At the WC level, the monoclinic ordered Mg$_{0.2}$Cd$_{0.6}$Hg$_{0.2}$Te(010) surface (Cm) (4.6 Å film) shows an electron affinity χ of 3.3 eV.
According to DFT (r2SCAN), the orthorhombic PdIrTe$_{3}$(110) surface (Cmc2$_{1}$) (8.0 Å film) has a work function φ of 4.9 eV.
According to HSEsol, a Mo-on-Fe substitution in tetragonal HfFeAl$_{5}$ (P4/mmm) (1 in 4) has a DOS near E$_{F}$ (about ±0.4 eV) of 0.333 states/eV per atom.
According to DFT (r2SCAN), the orthorhombic La$_{2}$PdCu(010) surface (Amm2) (7.9 Å film) has a work function φ of 2.9 eV.
According to r²SCAN-L, MgSc2TaN4 (P2/m) has a DOS near E$_{F}$ (about ±0.4 eV) of 0.158 states/eV per atom.
According to DFT-PBEsol, a neutral Co vacancy (next to 2 Co and 10 Ir) in Ir5Co3 (Cmmm) (32-atom cell) (remark: doubtful) has a DOS near E$_{F}$ (about ±0.4 eV) of 1.347 states/eV per atom, a spin polarisation of the electronic states near the Fermi level of -0.78 %, a total magnetic moment per cell of 8.072 μB and a maximum site-projected spin moment of 1.149 μB.
At the DFT (r2SCAN) level, the (100) surface of LiAuS2 (C2/m) (6.7 Å film) shows an E$_{surf}$ of 0.2 J m⁻².
According to MS1, the trigonal NaAg$_{2}$TlSe$_{2}$(11$\bar{2}$0) surface (P$\bar{3}$m1) (8.9 Å film) (remark: doubtful: it includes the strain energy of another functional's geometry) has an E$_{surf}$ of 0.3 J m⁻².
At the DFT (r2SCAN) level, a Zn-on-Ag substitution in orthorhombic Fe$_{2}$AgS$_{3}$ (Cmce) (1 in 4) shows a substitution energy E$_{sub}$ of -0.7 eV.
At the optB88-vdW level, orthorhombic Ba$_{2}$CuO$_{3}$ (Immm) shows a DOS near E$_{F}$ (about ±0.4 eV) of 0.128 states/eV per atom.
According to SCAN+rVV10, a freestanding sheet of orthorhombic NbTe$_{5}$ (Cmcm) (1 layer) has a DOS near E$_{F}$ (about ±0.2 eV) of 0.391 states/eV per atom.
According to DFT (r2SCAN), a Pt-on-Nb substitution (11-fold site) in orthorhombic Nb$_{5}$Si$_{3}$ (Fmmm) (1 in 20) has a DOS near E$_{F}$ (about ±0.4 eV) of 0.401 states/eV per atom.
At the MACE-MPA-0 (machine-learned potential) level, hexagonal Mo$_{3}$Ru$_{2}$Ni (P$\bar{6}$m2) shows a mean atomic volume of 14 Å³/atom.
At the AM05 level, a Ga-on-Ge substitution in rhombohedral NiIn$_{2}$GeO$_{6}$ (R3) (1 in 4) shows a total magnetic moment per cell of 7.007 μB and a maximum site-projected spin moment of 1.539 μB.
According to hybrid DFT (HSE06), a neutral Sr vacancy (site 1 of 2) in rhombohedral Sr$_{2}$TlInI$_{6}$ (R3) (30-atom cell, from the pure elements) has a defect formation energy of 4.8 eV.
At the AM05 level, a neutral Al-on-Ni antisite (site 2 of 3) in CoPtNi3Al3 (Pm) (24-atom cell, from the pure elements) (remark: doubtful: it includes the strain energy of another functional's geometry) shows a defect formation energy of 0.2 eV.